DFT results

HSE06-D3(BJ) on r2SCAN+rVV10 geometries predicts that a bilayer of GaSe-type In2SSe (S-In-In-Se from the bottom) on InSe midway between AbbA BccB and AbbA CaaC stacking (bottom-up stacking notation, uppercase anions, strained into a commensurate 1×1 cell) (remark: not checked against measurements) has a Δφ (electrostatic potential in vacuum, above minus below) of 159.5 mV.
HSE06-D3(BJ) on r2SCAN+rVV10 geometries gives an antiparallel bilayer of boron phosphide on WS2 in AbA Cb stacking (sites lettered from the bottom, anions in capitals, strained to a common lattice) (remark: not checked against measurements) a Δφ (electrostatic potential in vacuum, above minus below) of 178.0 mV.